Computed values

Task: estimate the rev-vdW-DF2 result for CHCO adsorbed on the Ir(100) surface.
Answer: d(C_ads–Ir_surf), shortest 2.08 Å, C–H bond length in the adsorbate 1.10 Å, intra-adsorbate C–C bond length 1.48 Å and C–O bond length in the adsorbate 1.21 Å